Formula; Space group; Case; Method; Result
MoWBeZnN₄; P3m1; -; DFT-HSE06; computed E_gap 0.70 eV
Hf₃SiO₈; I4̄2m; (103) slab; DFT-r2SCAN; specific surface energy 1.63 J/m^2